Formula	Space group	System	Theory	Remark	Result
La<sub>2</sub>PtZnGe<sub>2</sub>	P-6m2	neutral vacancy on the platinum sublattice (V<sub>Pt</sub>), supercell size: 24 atoms	PBEsol	-	electronic density of states near the Fermi level (within about 0.4 eV) 0.665 states/eV per atom
NbSe<sub>2</sub> (niobium diselenide)	-	two-dimensional crystal	LDA (VWN)	doubtful	electronic density of states near the Fermi level (within about 0.4 eV) 0.717 states/eV per atom
NiPt15	Im-3m	-	LDA	-	electronic density of states near the Fermi level (within about 0.4 eV) 1.632 states/eV per atom
YCBr	-	nitrogen incorporated on the carbon sublattice (N<sub>C</sub>) in a sheet, N doping level: 25%	LDA	-	electronic density of states near the Fermi level (within about 0.4 eV) 0.183 states/eV per atom
SrPdAuGe<sub>2</sub>	F222	-	SCAN	-	electronic density of states near the Fermi level (within about 0.4 eV) 0.431 states/eV per atom
MoSiC<sub>2</sub>	P-4m2	boron incorporated on the carbon sublattice (B<sub>C</sub>), B doping level: 6.25%	PBEsol	-	electronic density of states near the Fermi level (within about 0.4 eV) 0.608 states/eV per atom
W<sub>3</sub>VS<sub>8</sub>	Pmm2	neutral tungsten self-interstitial (W<sub>i</sub>), supercell size: 24 atoms	LDA	doubtful: the cells may differ in a second way, such as a distortion that only some of them made, so their differences needn't come from the stated change	electronic density of states near the Fermi level (within about 0.4 eV) 0.196 states/eV per atom
Ti<sub>3</sub>Co<sub>3</sub>Ge<sub>2</sub>Si	P-6	arsenic incorporated on the germanium sublattice (As<sub>Ge</sub>) (next to 3 Co and 6 Ti), As doping level: 16.7%	PBEsol	-	electronic density of states near the Fermi level (within about 0.4 eV) 0.774 states/eV per atom
SnReS<sub>4</sub>	P-6m2	-	PBE	-	electronic density of states near the Fermi level (within about 0.4 eV) 0.344 states/eV per atom
B2 IrAl	Pm-3m	-	PBE	doubtful	electronic density of states near the Fermi level (within about 0.4 eV) 0.246 states/eV per atom
NbSi<sub>3</sub>C<sub>4</sub>	P3m1	neutral silicon-on-niobium antisite defect (Si<sub>Nb</sub>), supercell size: 32 atoms	LAK	-	electronic density of states near the Fermi level (within about 0.4 eV) 0.148 states/eV per atom
Ag9In2Sn	P2/m	Li substituting for Ag (site 4 of 4), 1 in 18	PBE	-	electronic density of states near the Fermi level (within about 0.4 eV) 0.282 states/eV per atom
HfZrN<sub>2</sub>	P-6m2	-	PBEsol	-	electronic density of states near the Fermi level (within about 0.4 eV) 0.248 states/eV per atom
Fe<sub>3</sub>Pt<sub>6</sub>Ni<sub>2</sub>Ag	C2/m	-	r2SCAN	-	electronic density of states near the Fermi level (within about 0.4 eV) 0.617 states/eV per atom; spin polarisation of the electronic states near the Fermi level -52.84 %; maximum site-projected spin moment 3.465 μB; E<sub>mix</sub> (ref. FePt<sub>2</sub>Ni and FePt<sub>2</sub>Ag, both P4/mmm) 12.65 meV atom⁻¹
Pd<sub>6</sub>Te<sub>5</sub>Se	R32	-	PBEsol	-	electronic density of states near the Fermi level (within about 0.4 eV) 0.525 states/eV per atom; E<sub>mix</sub> (ref. PdSe and PdTe, both P63/mmc) 7.164 meV atom⁻¹
Ti<sub>2</sub>WMoSi<sub>4</sub>	Pmm2	-	AM05	-	electronic density of states near the Fermi level (within about 0.4 eV) 0.442 states/eV per atom